Calculated properties

transition-state theory on optB88-vdW//r2SCAN+rVV10 gives H2O adsorbed on a full inhibitor layer of CF3COOH (bound by CF3COOH + OH* → C2O2F3* + H2O; 4.2 per nm²) on a-HfO2 with an OH site density of 6.7 sites/nm² (slab cell with a surface area of 1.19 nm²) (remark: r2SCAN+rVV10 missed its lab check on layers' densities and losses; one patch of a glass that a learned potential made) a Arrhenius activation energy of molecular desorption (250 °C) of 1.09 eV, a log10 of the rate constant of molecular desorption in s⁻¹ (150 °C) of 3.7, a log10 of the rate constant of molecular desorption in s⁻¹ (250 °C) of 6.1, a log10 of the rate constant of molecular desorption in s⁻¹ (350 °C) of 7.8 and a log10 of the rate constant of molecular desorption in s⁻¹ (450 °C) of 9.0.